First-principles data

Q: What does r2SCAN+rVV10 give for a 6-layer stack of BN in Ab Bc Ab Bc Ab Bc stacking (stacking notation starts at the bottom, capitals mark anions)?
A: The interlayer distance between the facing atomic planes of layers 1 and 2 from the bottom is 3.276 Å, the interlayer distance between the facing atomic planes of layers 2 and 3 from the bottom is 3.260 Å, the interlayer distance between the facing atomic planes of layers 3 and 4 from the bottom is 3.258 Å, the interlayer distance between the facing atomic planes of layers 4 and 5 from the bottom is 3.260 Å and the interlayer distance between the facing atomic planes of layers 5 and 6 from the bottom is 3.274 Å.

Task: estimate the optB86b-vdW result for the AbA BcB AbA BaB AcA polytype of 5-layer WSe2 (stacking notation starts at the bottom, capitals mark anions) (remark: not checked against measurements).
Answer: interlayer distance between the facing atomic planes of layers 1 and 2 from the bottom 3.197 Å, interlayer distance between the facing atomic planes of layers 2 and 3 from the bottom 3.198 Å, interlayer distance between the facing atomic planes of layers 3 and 4 from the bottom 3.189 Å and interlayer distance between the facing atomic planes of layers 4 and 5 from the bottom 3.199 Å

Q: What does LDA give for a 4-layer WS2 slab with the stacking sequence AbA-BaB-AbA-BaB (stacking notation starts at the bottom, capitals mark anions) (remark: not checked against measurements)?
A: The interlayer distance between the facing atomic planes of layers 1 and 2 from the bottom is 2.950 Å, the interlayer distance between the facing atomic planes of layers 2 and 3 from the bottom is 2.954 Å and the interlayer distance between the facing atomic planes of layers 3 and 4 from the bottom is 2.950 Å.

Q: What does r2SCAN+rVV10 give for the AbA BcB AbA BaB AcA polytype of 5-layer MoS2 (stacking notation starts at the bottom, capitals mark anions)?
A: The interlayer distance between the facing atomic planes of layers 1 and 2 from the bottom is 3.099 Å, the interlayer distance between the facing atomic planes of layers 2 and 3 from the bottom is 3.091 Å, the interlayer distance between the facing atomic planes of layers 3 and 4 from the bottom is 3.111 Å and the interlayer distance between the facing atomic planes of layers 4 and 5 from the bottom is 3.101 Å.